Calculated properties

Crystal, Case, Functional, Remark, Binding energy (positive if bound) relative to a free H atom and a free F atom (Fermi level at the CBM of GaN) [eV]
N vacancy with added H and F near the interface of Si3N4 on the polar faces of GaN, "Ga-face (0001) GaN/a-Si3N4 interface 1, 1.2 Å into the Si3N4", HISS, one site in one model; not checked against measurements, 6.70